Crystal & Space group & Method & Bulk modulus [GPa] \\
\hline
tetragonal Ag2CdSiSe4 & I-42m, #121 & PET-OMAD-S (machine-learned potential) & 56 \\
tetragonal ScRhAu2 & I4/mmm, #139 & PET-OMat-S (machine-learned potential) & 151 \\
tetragonal Cu4P & I4/m, #87 & HSE & 126 \\
orthorhombic Ti2PtPd3 & Pmm2, #25 & PET-OMAD-S (machine-learned potential) & 188 \\
Na2ZrF6 & P-31m & GGA-PBEsol & 43 \\
cubic HfZrNi4 & F-43m, #216 & GGA-PBEsol & 191 \\
tetragonal IrCo2Si3 & P4/mmm, #123 & DFT-LDA & 263 \\
tetragonal FePt2Cd & P4/mmm, #123 & PET-OMat-S (machine-learned potential) & 154 \\